Computed values

RPBE-D3//r2SCAN+rVV10 gives O3 adsorbed on β-Si3N4(0001) with 6.0 Cl and 6.0 NH per nm² (coverage 0.67 per nm², reacted: O3Cl (with Cl from the surface, on Si)) (remark: not checked against measurements; other products may be lower) a reactive adsorption energy from the gas (negative if exothermic) of -0.10 eV.

rev-vdW-DF2//r2SCAN+rVV10 predicts that SiMe2Cl2 adsorbed on bare monoclinic ZrO2(-111) (coverage 0.75 per nm², reacted: split into SiC2H6Cl (on O and Zr) and Cl (on Zr), 1 Si-Cl bond opened) (remark: not checked against measurements; other products may be lower) has a reactive adsorption energy from the gas (negative if exothermic) of -2.39 eV.

rev-vdW-DF2//r2SCAN+rVV10 gives MoO2Cl2 on unpassivated Si(111) (2×2) with adatoms and rest atoms (coverage 0.65 per nm², reacted: split into MoO2Cl (on Si) and Cl (on Si), 1 Mo-Cl bond opened) (remark: the same calculation in r2SCAN+rVV10 missed its lab check; other products may be lower) a reactive adsorption energy from the gas (negative if exothermic) of -3.36 eV.

HSE06-D3//r2SCAN+rVV10 predicts that AlEt3 adsorbed on bare monoclinic HfO2(001) (coverage 0.95 per nm², reacted: split into AlC4H10 (on Hf and O) and C2H5 (on Hf), 1 Al-C bond opened) (remark: not checked against measurements; counts from the monomer, though the vapour can be largely dimers; the surface is metastable, as it has a lower form; other products may be lower) has a reactive adsorption energy from the gas (negative if exothermic) of -3.96 eV.